First-principles data

PET-OMat-S (machine-learned potential) gives rhombohedral AgVSe₂ [No. 166] (remark: not the ground state) a V/N of 20.0 Å^3/atom. PET-OMAD-S (machine-learned potential) gives In4AlSb5 [R3m] a shear modulus (VRH average) of 21.60 GPa, an aggregate Young's modulus Y (VRH) of 55.35 GPa, an elastic stiffness coefficient c11 of 72.74 GPa, an elastic stiffness coefficient c12 of 25.07 GPa, an elastic stiffness coefficient c13 of 24.73 GPa and an elastic stiffness coefficient c33 of 85.65 GPa.